Simulation summary

At the r2SCAN+rVV10, for the best-conducting or the mean polarisation level, Te12Th7 (space group #174) (remark: above a zero of ε1 at 0.43 eV that is too damped to count) shows an energy of the lowest plasmon for the best-conducting or the mean polarisation of 16.21 eV.

According to hybrid DFT (HSE06), TlLaTiO4 (space group P4/nmm) has a calculated band gap of 3.56 eV.

At the DFT (PBEsol) level, bismutocolumbite (BiNbO4) (temperature: 300) shows a lattice thermal conductivity along c at 300 K by the Boltzmann equation in PBEsol of 2.02 W/(m K).

According to r2SCAN+rVV10, Co13Pt3 (space group #187) has a density of 12.07 g/cm³, an energy above competing phases of 40 meV/atom, a cohesive energy of 5.25 eV/atom and a states at Fermi level of 0.82 per eV per atom.